Simulation summary

We ran GGA-PBEsol on a single magnesium adatom at an A-type step, with its square microfacet, on Au(111) (remark: the same calculation in r2SCAN+rVV10 missed its lab check on barriers; the adatom is metastable, as it's lower once it enters or rearranges the surface) and found that its hopping barrier on the upper terrace is 0.074 eV, its hopping barrier along the step's foot is 0.427 eV, its barrier for descending the step by a hop, from its upper edge is 0.334 eV, its Ehrlich-Schwoebel barrier by a hop (descent saddle less terrace saddle) is 0.269 eV, its barrier for descending the step by exchange, from its upper edge is 0.131 eV and its Ehrlich-Schwoebel barrier by exchange (descent saddle less terrace saddle) is 0.067 eV.

When a single zirconium adatom at an A-type step, with its square microfacet, on Cu(111) is calculated with RPBE (remark: the same calculation in r2SCAN+rVV10 missed its lab check on barriers; the adatom is metastable, as it's lower once it enters or rearranges the surface), the hopping barrier on the upper terrace is 0.043 eV, the hopping barrier along the step's foot is 0.208 eV, the barrier for descending the step by a hop, from its upper edge is 0.951 eV, the Ehrlich-Schwoebel barrier by a hop (descent saddle less terrace saddle) is 1.022 eV, the barrier for descending the step by exchange, from its upper edge is 0.016 eV and the Ehrlich-Schwoebel barrier by exchange (descent saddle less terrace saddle) is 0.088 eV.

When a single manganese adatom at an A-type step, with its square microfacet, on Ru(0001) is calculated with GGA-PBEsol (remark: the same calculation in r2SCAN+rVV10 missed its lab check on barriers), the hopping barrier on the upper terrace is 0.186 eV, the hopping barrier along the step's foot is 0.577 eV, the barrier for descending the step by a hop, from its upper edge is 0.509 eV, the Ehrlich-Schwoebel barrier by a hop (descent saddle less terrace saddle) is 0.533 eV, the barrier for descending the step by exchange, from its upper edge is 0.663 eV and the Ehrlich-Schwoebel barrier by exchange (descent saddle less terrace saddle) is 0.688 eV.

We ran RPBE on an isolated Hf adatom at a close-packed step edge of Ta(110) (remark: the same calculation in r2SCAN+rVV10 missed its lab check on barriers) and found that its hopping barrier on the upper terrace is 0.351 eV, its hopping barrier along the step's foot is 0.367 eV, its barrier for descending the step by a hop, from its upper edge is 1.507 eV, its Ehrlich-Schwoebel barrier by a hop (descent saddle less terrace saddle) is 1.153 eV, its barrier for descending the step by exchange, from its upper edge is 0.530 eV and its Ehrlich-Schwoebel barrier by exchange (descent saddle less terrace saddle) is 0.176 eV.

We ran RPBE on a single Al adatom at an A-type step on Al(111) with Sb in every other edge site (remark: the same calculation in r2SCAN+rVV10 missed its lab check on barriers; the adatom is metastable, as it's lower once it enters or rearranges the surface; the added element's arrangement is assumed) and found that its hopping barrier on the upper terrace is 0.056 eV, its hopping barrier along the step's foot is 0.204 eV, its barrier for descending the step by a hop, from its upper edge is 0.393 eV, its Ehrlich-Schwoebel barrier by a hop (descent saddle less terrace saddle) is 0.508 eV, its barrier for descending the step by exchange, from its upper edge is 0.015 eV and its Ehrlich-Schwoebel barrier by exchange (descent saddle less terrace saddle) is 0.130 eV.

When a single silver adatom at an A-type step, with its square microfacet, on Pd(111) is calculated with GGA-PBEsol (remark: the same calculation in r2SCAN+rVV10 missed its lab check on barriers), the hopping barrier on the upper terrace is 0.090 eV, the hopping barrier along the step's foot is 0.331 eV, the barrier for descending the step by a hop, from its upper edge is 0.445 eV, the Ehrlich-Schwoebel barrier by a hop (descent saddle less terrace saddle) is 0.362 eV, the barrier for descending the step by exchange, from its upper edge is 0.686 eV and the Ehrlich-Schwoebel barrier by exchange (descent saddle less terrace saddle) is 0.603 eV.

When a single Pt adatom at an A step (with a square microfacet) of Rh(111) is calculated with RPBE (remark: the same calculation in r2SCAN+rVV10 missed its lab check on barriers), the hopping barrier on the upper terrace is 0.170 eV, the hopping barrier along the step's foot is 0.600 eV, the barrier for descending the step by a hop, from its upper edge is 0.457 eV, the Ehrlich-Schwoebel barrier by a hop (descent saddle less terrace saddle) is 0.228 eV, the barrier for descending the step by exchange, from its upper edge is 0.485 eV and the Ehrlich-Schwoebel barrier by exchange (descent saddle less terrace saddle) is 0.256 eV.

When a single copper adatom at an A-type step, with its square microfacet, on Ag(111) is calculated with r2SCAN+rVV10 (remark: this method missed its lab check on barriers), the hopping barrier on the upper terrace is 0.083 eV, the hopping barrier along the step's foot is 0.403 eV, the barrier for descending the step by a hop, from its upper edge is 0.515 eV, the Ehrlich-Schwoebel barrier by a hop (descent saddle less terrace saddle) is 0.440 eV, the barrier for descending the step by exchange, from its upper edge is 0.244 eV and the Ehrlich-Schwoebel barrier by exchange (descent saddle less terrace saddle) is 0.168 eV.

We ran GGA-PBEsol on an isolated Cu adatom at a close-packed step edge of Pt(100) (remark: the same calculation in r2SCAN+rVV10 missed its lab check on barriers) and found that its hopping barrier on the upper terrace is 0.840 eV, its hopping barrier along the step's foot is 0.609 eV, its barrier for descending the step by a hop, from its upper edge is 0.915 eV, its Ehrlich-Schwoebel barrier by a hop (descent saddle less terrace saddle) is 0.098 eV, its barrier for descending the step by exchange, from its upper edge is 1.284 eV and its Ehrlich-Schwoebel barrier by exchange (descent saddle less terrace saddle) is 0.467 eV.

We ran GGA-PBEsol on a single platinum adatom at an A-type step, with its square microfacet, on Os(0001) (remark: the same calculation in r2SCAN+rVV10 missed its lab check on barriers) and found that its hopping barrier on the upper terrace is 0.401 eV, its hopping barrier along the step's foot is 1.015 eV, its barrier for descending the step by a hop, from its upper edge is 0.468 eV and its Ehrlich-Schwoebel barrier by a hop (descent saddle less terrace saddle) is -0.279 eV.